Simulation summary

| Formula | System | Theory | Remark | Result |
|---|---|---|---|---|
| wurtzite Al$_{0.75}$Sc$_{0.25}$N with 8.33% Ga on the cation sublattice | (0001) film at +1% biaxial strain, one quasi-random Al32Sc12Ga4N48 cell | r2SCAN+rVV10 | - | effective coordination number around N 3.8; mean bond length of nitrogen atoms 1.943 Å |
| amorphous In-Ga-Zn oxide (In:Ga:Zn = 1:3:2) | Ga atom (neighbours O at 1.82, 1.84 and 1.89 Å; nearest metal Ga at 2.88 Å; 1.65 Å from the defect) with the most spin in its sphere at an O vacancy (charge +1; the missing O was bonded to 1 In and 3 Ga; nearest metals Ga at 1.6 Å, Ga at 1.8 Å, Ga at 2.3 Å, In at 2.4 Å and Ga at 3.2 Å) | HSE06 on r2SCAN geometries | a learned potential made the glass; this form is never the stable one in HSE06 | s contribution to the local spin moment in the PAW sphere 0.037 electrons; l = 1 projected spin population in the atom's PAW augmentation sphere 0.067 electrons; d contribution to the atomic spin moment inside the PAW sphere 0.021 electrons |